Calculations on VCuAl (P4/nmm) with OFR2 yield a density of states within about 0.4 eV of the Fermi energy of 0.565 states/eV per atom.